{"compound": "bare Si(100) slab with p(2×2) dimer buckling", "system": "C atom (in C3H9OSi; bonded to 3 H and Si; one of 3 alike) of reacted SiMe3(OMe) (split into C3H9OSi (on Si) and CH3 (on Si)), 0.85 nm⁻² coverage", "method": "HSE06 ΔSCF on r²SCAN+rVV10 geometries", "remark": "its lab check passed, but had no case like this; other products may be lower", "carbon 1s ionisation energy referred to the adsorbate-free surface's vacuum level after calibration against a single measured line [eV]": 289.16}
{"compound": "gas-phase reaction HfCpCl3 + Si(OH)2(OSiH3)2 → Hf(OSi(OH)(OSiH3)2)CpCl2 + HCl", "system": "second reactant: a molecular model of a geminal silanol; surface modeled: silica", "method": "transition-state theory with Eckart tunneling on PBE0-D3(BJ)//ωB97X-D3(BJ)", "remark": "not checked against measurements; overstated, as the saddle lies below the reactants", "log10 of the high-pressure-limit rate constant (cm³ molecule⁻¹ s⁻¹) at 100 °C": -17.2, "log10 of the high-pressure-limit rate constant (cm³ molecule⁻¹ s⁻¹) at 200 °C": -17.3, "log10 of the high-pressure-limit rate constant (cm³ molecule⁻¹ s⁻¹) at 300 °C": -17.4, "log10 of the high-pressure-limit rate constant (cm³ molecule⁻¹ s⁻¹) at 400 °C": -17.4}
{"compound": "clean Cu(111) surface", "system": "tricarbonyl(2,3-dimethylbutadiene)ruthenium adsorbed on a full inhibitor layer of aniline (bound by aniline → C6H6N* + ½ H2; 5.4 per nm²), less one molecule per cell,, cell footprint 1.48 nm², gas pressure set to 10 Pa", "method": "transition-state theory on rev-vdW-DF2//r²SCAN+rVV10", "remark": "not checked against measurements; with estimated vibrations", "log10(θ) at adsorption-desorption equilibrium for the intact molecule, 250 °C, reactions ignored": -11.1}
{"compound": "AlF2I adsorbed at the Al-terminated γ-TiAl(110) surface", "method": "rev-vdW-DF2", "shortest adsorbate-to-substrate Al–Ti bond distance [Å]": 2.74, "minimum Al(ads)-Al(surf) bond distance [Å]": 2.76, "shortest adsorbate-to-substrate F–Al bond distance [Å]": 1.90, "adsorbate Al–F bond length [Å]": 1.84, "adsorbate Al–I bond length [Å]": 2.56}
{"compound": "hydroxylated wurtzite ZnO(0001) (5.6 bridging OH/nm²) following adsorption of 7.4 HF/nm²", "system": "lateral cell area of 1.08 nm²", "method": "HSE06//r²SCAN+rVV10", "remark": "a rebuilt layer, which a real surface needn't reach; the polar slab has an unscreened field", "E_VBM − E_vac for the upper half of the slab [eV]": -7.02, "E_LUMO − E_vac for the upper half of the slab [eV]": -3.99}
{"compound": "the reaction TiF3* → TiF2* + F* on N/Ti-terminated TiN(100)", "method": "optB88-vdW//rev-vdW-DF2", "remark": "this method puts whole depositions too far uphill", "reaction energy at infinite separation of the adsorbed species [eV]": 0.48}
{"compound": "ZnO (hexagonal, P63mc) with 2.78% Sb occupancy on the Zn site (1.2×10²¹ cm⁻³)", "system": "ordered neutral dopants, r2SCAN lattice parameters of the pristine host, site symmetry 3m, spin-orbit coupling neglected", "method": "r2SCAN meta-GGA", "remark": "not checked against measurements; another form is close in energy, and other methods may prefer it", "zone-folding-corrected Fermi velocity ratio vF(doped)/vF(undoped band)": 0.87, "Fermi-surface spectral weight of the unfolded band [%]": 76, "Sb character of the band at the Fermi surface [%]": 6.0, "Fermi-surface band character from the original atom on the dopant site, before substitution [%]": 1.2}
{"compound": "non-crystalline In2O3", "system": "reaction In-O + HF → In-F + H-O of one molecule with one In-O bond, at one 2.18 Å bond picked as typical, with the attacked In bonded to 6 O, and the leaving O to 4 In at angles of 102°, 104° and 128° to the bond, in the product", "method": "r²SCAN+rVV10", "remark": "a learned potential made the glass; other bonds change too; the molecule falls apart with no barrier", "net atomic charge on the attacked In (Bader) [e]": 1.92, "QTAIM charge of the leaving O atom [e]": -1.30, "QTAIM charge of the molecule's F atom [e]": -0.81, "Bader effective charge of the H atom that undergoes transfer [e]": 0.64}
{"compound": "complex of a Ga vacancy and 2 added H near the a-HfO2/a-InGa3Zn2O8 interface", "system": "3.0 Å into the a-InGa3Zn2O8 from interface 1", "method": "HSE06 hybrid DFT", "remark": "one site in one model; the defect moves or rebonds away from this site; includes a wider rearrangement of the stack; the passivant doesn't stay bonded at the defect; an unsure charge correction; not checked against measurements", "energy required to remove 2 H as free atoms, with the charge staying at +2 [eV]": 9.72, "energy required to remove 2 H as free atoms, with the charge staying at +1 [eV]": 8.73, "binding energy against dissociation into 2 free H atoms (positive = bound), at EF = EV of amorphous InGa3Zn2O8 [eV]": 9.71}
{"compound": "neodymium-doped HfO2 in the polar Pca2_1 phase, Nd on 6.25% of cation sites with compensating V_O on 1.56% of O sites", "system": "(111) film, +2% epitaxial strain, one Hf30Nd2O63 SQS supercell", "method": "r²SCAN+rVV10", "volume/cation [Å^3]": 34.44, "mean anion polar displacement (fluorite reference) [Å]": 0.254, "mean in-plane stress (tensile positive) [GPa]": 6.4}
{"compound": "YAG (Y3Al5O12)", "space_group": "Ia-3d", "system": "interstitial Ru", "method": "r2SCAN meta-GGA", "remark": "the spin is unsure; a lower state may be missing", "unpaired-spin count for q = +5": 3, "unpaired-spin count for q = +4": 2, "unpaired-spin count for q = +3": 1, "unpaired-spin count for q = +2": 0.0, "unpaired-spin count for q = +1": 1, "unpaired-spin count for q = 0": 0.0}
{"compound": "GaAs", "system": "Cd-for-Ga substitution, at the chemical-potential limit giving the lowest formation energy, Δμ(Cd) = -0.23 eV, Δμ(Ga) = -0.8 eV (elemental references)", "method": "r²SCAN with HSE06 band edges", "remark": "not checked against measurements", "defect formation energy of the -1 charge state for EF at the valence band edge [eV]": 1.01, "defect formation energy E^f for a mid-gap Fermi level [eV]": 0.33}